{"formula": "tetragonal V2O(PO4)", "xc": "r²SCAN", "density [g/cm³]": 3.94, "energy above competing phases [meV/atom]": -12, "cohesive energy [eV/atom]": 5.91, "states at Fermi level [per eV per atom]": 0.13}
{"formula": "LiIrPd3Zn3", "sg": "R-3m, No. 166", "xc": "r²SCAN", "density [g/cm³]": 10.99, "energy above competing phases [meV/atom]": 9, "cohesive energy [eV/atom]": 3.69, "states at Fermi level [per eV per atom]": 0.18}